tetragonal Ca3Ag2Au (space group P4/mmm, No. 123) by r2SCAN meta-GGA → reflectance at a wavelength of 450 nm 50 %, reflectance at a wavelength of 550 nm 58 %, reflectance at a wavelength of 633 nm 65 %, reflectance at a wavelength of 650 nm 64 %
tetragonal Pt7InBi2P2 (space group I4/mmm, No. 139) by r2SCAN meta-GGA → principal EFG component Vzz at the In site 2.72 ×10²¹ V/m², (Vxx − Vyy)/Vzz at the In site 0.00, In NQCC (absolute value) 50.8 MHz, highest In NQR frequency 8.46 MHz, principal EFG component Vzz at the Bi site -21.8 ×10²¹ V/m², (Vxx − Vyy)/Vzz at the Bi site 0.00
HfSi (space group Cmcm) by r2SCAN meta-GGA → theoretical SOC-corrected band gap 0.00 eV
orthorhombic calcium selenogallate (CaGa2Se4) (space group Fddd, No. 70) by HSE06 hybrid DFT → theoretical minimum vertical gap between the valence and conduction bands 3.06 eV, theoretical SOC-corrected band gap 2.97 eV
monoclinic Gd2Si4CN6 (space group P2_1/c, No. 14) by r2SCAN meta-GGA → energy above the convex hull 0.0 meV per atom, E_coh per atom 6.22 eV per atom, density 5.64 g/cm^3
trigonal LiAg(BF4)2 (space group P-3m1, No. 164) by r2SCAN with spin–orbit coupling → r2SCAN Eg w/ SOC 4.50 eV
hexagonal Zn5Bi (space group P6/mmm, No. 191) by r2SCAN meta-GGA → formation enthalpy 0.15 eV per atom
KLiZnP2O7 (space group Pmc21) by HSE06 hybrid DFT → theoretical band gap 6.34 eV
double perovskite Sr2MnUO6 by HSE06 hybrid DFT → theoretical band gap 2.42 eV
tetragonal La9ScSn2 (space group P4/mmm, No. 123) by r2SCAN meta-GGA → logarithmic volume derivative of the magnetic moment 6.43, hydrostatic bulk modulus 35.0 GPa
tetragonal Pd9Ag2Sn (space group P4/mmm, No. 123) by r2SCAN meta-GGA → ε2^inter(0.5 eV) 174, ε2^inter(0.75 eV) 63, ε2^inter(1 eV) 39, ε2^inter(1.25 eV) 29, ε2^inter(1.5 eV) 23, ε2^inter(2 eV) 16
Ag4GeP10 (space group R3m) by r2SCAN meta-GGA → electronic DOS at the Fermi energy 0.060 per eV per atom